| crystal | space group | method | result |
|---|---|---|---|
| Mg9O24V10 | P-1 | r²SCAN+U | electron density of states mass 6.7 m_e; effective density of conduction states at 300 K 4.3e+20 per cm³; distance to the next conduction band of its spin 0.00 eV; distance to the conduction bottom of the other spin 0.04 eV; hole mass 12 m_e; hole density of states mass 7.2 m_e |
| N3Sr2Ta | Cmc2_1 | hybrid DFT (HSE06) | calculated least direct gap 3.48 eV; calculated band gap with spin-orbit coupling 3.28 eV; calculated least direct gap with spin-orbit coupling 3.47 eV |
| C12H16Br2N2Na2O7S2 | C2 | r²SCAN+rVV10 | bulk modulus 13 GPa |
| novgorodovaite (Ca2(C2O4)Cl2·2H2O) | - | DFT (r2SCAN) | distance to the next valence band 0.21 eV |
| Fe2NiPd9 | P4/mmm | DFT (r2SCAN) | resistivity times mean free path along worst axis 13.6 ×10⁻¹⁶ Ω m²; spin polarisation of current 58 % |
| AcNp2Rb3S6 | C2/m | hybrid DFT (HSE06) | calculated least direct gap 1.96 eV |
| Cs4NpS12U3 | Im-3m | r²SCAN+rVV10 | energy above hull 0.0 meV/atom; cohesive energy 4.79 eV/atom; density 5.44 g/cm³; formation energy with spin-orbit coupling -1.658 eV/atom |
| Cs2PbSe4Zn2 | C2/m | r²SCAN+rVV10 | energy of formation -1.03 eV per atom |